| compound | space group | functional | remark | result | experiment |
|---|---|---|---|---|---|
| GdAu | Pm-3m | PBE | - | highest magnetic moment on any atom 6.99 Bohr magnetons; μ_0M_s 0.00 T; absolute value of the spin polarization at EF 0.0 %; E(lowest non-FM order) − E(FM) -11 meV per magnetic atom | - |
| V3O7 | P63/m | r²SCAN | - | highest magnetic moment on any atom 0.27 Bohr magnetons; μ_0M_s 0.08 T; absolute value of the spin polarization at EF 100 %; E(lowest non-FM order) − E(FM) 0.0 meV per magnetic atom | - |
| W2O2Te3Se4Cl8 | Cc | r2SCAN+rVV10 | - | highest magnetic moment on any atom 0.29 Bohr magnetons; μ_0M_s 0.00 T; E(lowest non-FM order) − E(FM) -3 meV per magnetic atom | - |
| TlMnCl3 | Pnma | r2SCAN+U | the magnetic order is undecided | highest magnetic moment on any atom 4.45 Bohr magnetons; μ_0M_s 0.00 T; E(lowest non-FM order) − E(FM) 0.0 meV per magnetic atom | TlMnCl3 (phase not stated): ordered moment 4.7 μB (for Mn, 4.2 K, neutron diffraction) |
| Lu5IrTl2 | I4/mcm | r²SCAN | the magnetic order is undecided | highest magnetic moment on any atom 0.09 Bohr magnetons; μ_0M_s 0.07 T; absolute value of the spin polarization at EF 5 %; E(lowest non-FM order) − E(FM) 2.2 meV per magnetic atom | - |
| Na2Fe5O8 | P-4 | r²SCAN | - | highest magnetic moment on any atom 3.51 Bohr magnetons; μ_0M_s 0.24 T; absolute value of the spin polarization at EF 18 %; E(lowest non-FM order) − E(FM) -361 meV per magnetic atom | - |
| (NO2)IrF6 | P2/m | r2SCAN+rVV10 | - | highest magnetic moment on any atom 0.88 Bohr magnetons; μ_0M_s 0.00 T; E(lowest non-FM order) − E(FM) -2 meV per magnetic atom | - |
| CrTc | Pm-3m | r²SCAN | - | highest magnetic moment on any atom 1.33 Bohr magnetons; μ_0M_s 0.39 T; absolute value of the spin polarization at EF 69 %; E(lowest non-FM order) − E(FM) 53 meV per magnetic atom | - |
| NaFe2O4 | P-1 | r²SCAN | - | highest magnetic moment on any atom 3.86 Bohr magnetons; μ_0M_s 0.00 T; E(lowest non-FM order) − E(FM) -127.7 meV per magnetic atom | - |
| NiInF6 | P2/c | r2SCAN+U | the magnetic order is undecided | highest magnetic moment on any atom 0.90 Bohr magnetons; μ_0M_s 0.00 T; E(lowest non-FM order) − E(FM) 0.0 meV per magnetic atom | - |
| Gd2PbGe2 | P4/mbm | r²SCAN | - | highest magnetic moment on any atom 7.16 Bohr magnetons; μ_0M_s 0.00 T; absolute value of the spin polarization at EF 0.0 %; E(lowest non-FM order) − E(FM) -29 meV per magnetic atom | - |
| YMoIBr5 | F222 | r2SCAN+rVV10 | - | highest magnetic moment on any atom 2.16 Bohr magnetons; μ_0M_s 0.00 T; E(lowest non-FM order) − E(FM) -6 meV per magnetic atom | - |